Si–Si bond rupture on H₂O attack in aqueous medium (silicon represented by the cluster Si(SiH$_{3}$)F$_{2}$–SiH$_{3}$), 6 further explicit waters, in pure water, associative path by LC-ωPBE-D3(BJ)/SMD//B3LYP-D4 (remark: this method missed its lab check) -> Gibbs energy barrier at 25 °C (largest rise from the reactants or any minimum reached first) 76.4 kJ/mol, log10 of the Eyring rate per bond in s⁻¹ (25 °C, in pure water) -0.6
splitting of Si(OSiH$_{3}$)$_{3}$-OSiH$_{3}$ (model cluster for SiO$_{2}$) at its Si–O bond by aqueous HF with two etchant molecules taking part, 3 further explicit waters, etchant at 1 mol/L, its parts already together, associative path by PBE0-D3(BJ)/SMD//B3LYP-D4 (remark: this method missed its lab check) -> Gibbs energy barrier at 25 °C (largest rise from the reactants or any minimum reached first) 75.5 kJ/mol, log10 of the Eyring rate per bond in s⁻¹ (25 °C, 1 mol/L of preassociated etchant) -0.4
aqueous cleavage of the Ge-Si bond of Ge(OH)2-Si on an edge of a ten-atom cage cut from silicon and capped with H, as on a (100) face, with Si elsewhere (a cluster model of SiGe) by OH⁻, 3 further explicit waters, etchant at 1 mol/L, associative path by PBE0-D3(BJ)/SMD//B3LYP-D4 (remark: this method missed its lab check; ωB97M-V's barriers for Ge and SiGe are far above those from measured etch rates) -> Gibbs energy barrier at 25 °C (largest rise from the reactants or any minimum reached first) 69.7 kJ/mol, log10 of the Eyring rate per bond in s⁻¹ (25 °C, 1 mol/L of etchant) 0.6
the aqueous cleavage of the Hf-O bond of Hf(OH)3-OY(OH)2(H2O) (a cluster model of doped or mixed HfO2) by HF with H3O⁺, 3 further explicit waters, etchant at 1 mol/L, its parts already together, a path on which the metal first binds the new group by PBE0-D3(BJ)/SMD//B3LYP-D4 (remark: this method missed its lab check; the metal has fewer neighbors than in many solids, so may react far more easily than its film; the metal may hold too few waters; ωB97M-V's barriers on metals are below measured ones; forms with a further bridge, which can be much lower, were left out) -> Gibbs energy barrier at 25 °C (largest rise from the reactants or any minimum reached first) 43.0 kJ/mol, log10 of the Eyring rate per bond in s⁻¹ (25 °C, 1 mol/L of preassociated etchant) 5.3
Si–Si bond rupture on H₂O attack in aqueous medium (silicon represented by the cluster SiH$_{2}$(SiH$_{3}$)–SiH$_{3}$), 2 further explicit waters, in pure water, an alternative to the lowest path found, direct path with no adduct by PBE0-D3(BJ)/SMD//B3LYP-D4 (remark: this method missed its lab check; rough, as a constrained structure stands in for a saddle) -> Gibbs energy barrier at 25 °C (largest rise from the reactants or any minimum reached first) 162.0 kJ/mol
splitting of Si(CH$_{3}$)(NH$_{2}$)$_{2}$-NHSiH$_{3}$ (model cluster for SiCN) at its Si–N bond by aqueous HF with two etchant molecules taking part, 3 further explicit waters, etchant at 1 mol/L, its parts already together, an alternative to the lowest path found, associative path by ωB97M-V/C-PCM//B3LYP-D4 (remark: this method missed its lab check; ωB97M-V's Si-N barriers are far below those from measured etch rates) -> Gibbs energy barrier at 25 °C (largest rise from the reactants or any minimum reached first) 39.6 kJ/mol
Si-O bond breaking by aqueous F⁻ etchant in the SiF$_{3}$-OZr(OH)$_{3}$ cluster model of Zr silicate, 3 further explicit waters, etchant at 1 mol/L, an alternative to the lowest path found, associative path by ωB97M-V/C-PCM//B3LYP-D4 (remark: this method missed its lab check; the metal has fewer neighbors than in many solids, so may react far more easily than its film; the metal may hold too few waters; forms with a further bridge, which can be much lower, were left out) -> Gibbs energy barrier at 25 °C (largest rise from the reactants or any minimum reached first) 54.1 kJ/mol
breaking of the Si-N bond by H$_{2}$PO$_{4}$⁻(aq) in SiN_x modeled as the cluster Si(NHSiH$_{3}$)$_{2}$(NH$_{2}$)-NHSiH$_{3}$, 3 further explicit waters, etchant at 1 mol/L, associative path by LC-ωPBE-D3(BJ)/SMD//B3LYP-D4 (remark: this method missed its lab check; ωB97M-V's Si-N barriers are far below those from measured etch rates) -> Gibbs energy barrier at 25 °C (largest rise from the reactants or any minimum reached first) 33.3 kJ/mol, log10 of the Eyring rate per bond in s⁻¹ (25 °C, 1 mol/L of etchant) 7.0
NH$_{4}$⁺-assisted Ge–Si cleavage by aqueous HF$_{2}$⁻ in the GeH$_{2}$(OH)-SiH$_{3}$ model of SiGe, 3 further explicit waters, etchant at 1 mol/L, its parts already together, direct path with no adduct by PBE0-D3(BJ)/SMD//B3LYP-D4 (remark: this method missed its lab check; ωB97M-V's barriers for Ge and SiGe are far above those from measured etch rates) -> Gibbs energy barrier at 25 °C (largest rise from the reactants or any minimum reached first) 147.6 kJ/mol, log10 of the Eyring rate per bond in s⁻¹ (25 °C, 1 mol/L of preassociated etchant) -13.1
the aqueous oxidation of the Ge-Si bond of Ge(OH)3-SiH3 (a cluster model of SiGe) by H2O2 with F⁻, 3 further explicit waters, etchant at 1 mol/L, its parts already together, multistep oxidation by PBE0-D3(BJ)/SMD//B3LYP-D4 (remark: this method missed its lab check; B3LYP-D4 and ωB97M-V disagree, so the saddle may be misplaced; ωB97M-V's barriers for Ge and SiGe are far above those from measured etch rates) -> Gibbs energy barrier at 25 °C (largest rise from the reactants or any minimum reached first) 72.7 kJ/mol, log10 of the Eyring rate per bond in s⁻¹ (25 °C, 1 mol/L of preassociated etchant) 0.1
Si-Si cleavage by NH$_{2}$O⁻(aq) in silicon modeled as the SiH$_{3}$-SiH$_{3}$ cluster, 3 further explicit waters, etchant at 1 mol/L, associative path by PBE0-D3(BJ)/SMD//B3LYP-D4 (remark: this method missed its lab check) -> Gibbs energy barrier at 25 °C (largest rise from the reactants or any minimum reached first) 52.4 kJ/mol, log10 of the Eyring rate per bond in s⁻¹ (25 °C, 1 mol/L of etchant) 3.6
Si-N cleavage reaction in the SiN_x wet etch by aqueous H$_{3}$PO$_{4}$ (model cluster Si(NHSiH$_{3}$)(NH$_{2}$)$_{2}$-NH$_{2}$), 3 further explicit waters, etchant at 1 mol/L, associative path by ωB97M-V/C-PCM//B3LYP-D4 (remark: this method missed its lab check; ωB97M-V's Si-N barriers are far below those from measured etch rates) -> Gibbs energy barrier at 25 °C (largest rise from the reactants or any minimum reached first, even off the path) 46.5 kJ/mol